Q: What does r2SCAN with HSE06 band edges give for the ScSb/GaAs(100) contact (remark: this method failed its lab check)?
A: The n-type Schottky barrier height is 0.58 eV and the p-type Schottky barrier height is 0.64 eV.